At the r2SCAN+rVV10 level, a free-standing (011) film of 8 cation layers cut from monoclinic (P21/c) HfO2 (2×1 cell, bare) (remark: not checked against measurements) shows an avg. cation Bader charge, cation layer no. 1 from surface, avg. of both faces of 2.58 e, an avg. cation Bader charge, cation layer no. 2 from surface, avg. of both faces of 2.64 e, an avg. cation Bader charge, cation layer no. 3 from surface, avg. of both faces of 2.65 e and an avg. cation Bader charge, cation layer no. 4 from surface, avg. of both faces of 2.65 e.

According to r2SCAN+rVV10, a substrate-free Hf0.5Zr0.5O2 film 6 cation layers thick, cut parallel to the (100) plane of the monoclinic P21/c crystal (1 H2O adsorbed on each side of the slab per 27 Å² cell, alternating Hf and Zr cation planes) (remark: not checked against measurements) has an avg. cation Bader charge, cation layer no. 1 from surface, avg. of both faces of 2.63 e, an avg. cation Bader charge, cation layer no. 2 from surface, avg. of both faces of 2.66 e and an avg. cation Bader charge, cation layer no. 3 from surface, avg. of both faces of 2.66 e.

At the r2SCAN+rVV10 level, an isolated slab with 6 metal-atom layers built from bulk antipolar Pbca ZrO2 in the (010) orientation (Miller indices referred to a 10.1 × 5.3 × 5.1 Å cell, NH substituted for O, 2 per 51 Å² surface cell on each side) (remark: not checked against measurements) shows an avg. cation Bader charge, cation layer no. 1 from surface, avg. of both faces of 2.56 e, an avg. cation Bader charge, cation layer no. 2 from surface, avg. of both faces of 2.65 e and an avg. cation Bader charge, cation layer no. 3 from surface, avg. of both faces of 2.68 e.